DFT results

Q: What does LAK on r²SCAN geometries give for an O atom (bonded to 1 In, 1 Ga and 1 Zn; 3.25 Å from the defect) at an O vacancy (charge 0; the missing O was bonded to 1 In, 1 Ga and 2 Zn; nearest metals Zn at 1.5 Å, Ga at 2.0 Å, Zn at 2.3 Å, In at 2.9 Å and Ga at 3.3 Å) in amorphous InGaZnO4 (remark: such values missed their lab check; a learned potential made the glass)?
A: The ¹⁷O C_Q is 4.76 MHz.